Crystal, Space group, System, Theory, Result, experiment
tetragonal TaRu, -, (100) plane strained biaxially by -0.5%, WC, "near-Fermi-level density of states (DOS, window half-width ≈ 0.2 eV) 1.007 states/eV per atom; average electron speed at the Fermi level 4.791 10⁵ m/s", -
cubic Ni, Fm-3m, -, OFR2, net spin moment 0.7 μB/atom, saturation moment per atom 0.616 μB (near 0 K)
TiZr3O8, P-4m2, -, HSE06 hybrid DFT, calculated band-gap energy 3.9 eV, -
rhombohedral Ba2Rh2Zn, R-3m, -, PET-OMat-S (machine-learned potential), elastic stiffness coefficient c11 68.08 GPa; elastic stiffness coefficient c12 27.51 GPa; elastic stiffness coefficient c13 -1.03 GPa; elastic stiffness coefficient c33 16.13 GPa; elastic stiffness coefficient c44 -1.38 GPa, -
BaBiN3, Pm-3m, -, LAK, "near-Fermi-level density of states (DOS, window half-width ≈ 0.2 eV) 1.154 states/eV per atom", -
orthorhombic CrAg3Te4, Ima2, -, PET-OMat-S (machine-learned potential), isotropic aggregate VS 1.031 km s⁻¹; θD from elastic constants 113.0 K, -
AuGaSTe, P3m1, on the lattice of InGaSTe, SG4, "near-Fermi-level density of states (DOS, window half-width ≈ 0.2 eV) 0.386 states/eV per atom", -
monoclinic In2GaSb3, C2/m, -, HSE06 hybrid DFT, calculated band-gap energy 0.0 eV, -
orthorhombic InCrFBrCl, Pmm2, ferromagnetic, DFT (PBEsol), net spin moment 0.8 μB/atom, -
monoclinic C14H10N4S4, C2/m, uniaxial strain ∥ [001]: -1.2%, rVV10, "near-Fermi-level density of states (DOS, window half-width ≈ 0.4 eV) 0.178 states/eV per atom; energy relative to the unstrained structure 0.250 meV/atom; axial stress under uniaxial loading (tensile positive) -0.658 GPa", -
trigonal Ga4Al4TeSe7, P3m1, (0001) plane strained biaxially by +1.5%, PET-MAD-S 1.6+D3(BJ) (machine-learned potential), energy relative to the unstrained structure 3.969 meV/atom; mean in-plane normal stress in the tension-positive convention 1.639 GPa, -
monoclinic ScGaAl2N4, C2/m, -, PET-OMat-S (machine-learned potential), V/N 10 Å3/atom, -